DFT results

AM05 gives monoclinic Sn3Ge3SeS3Te2 in Cm, monoclinic (remark: doubtful: it includes the strain energy of another functional's geometry) an energy of mixing from Sn3Ge3Se4Te2 and Sn3Ge3S4Te2 in the Cm structure of 1.797 meV/atom.

AM05 predicts that monoclinic Sn3Ge3Se2S2Te2 in Cm, monoclinic (remark: doubtful: it includes the strain energy of another functional's geometry) has an energy of mixing from Sn3Ge3Se4Te2 and Sn3Ge3S4Te2 in the Cm structure of -1.023 meV/atom.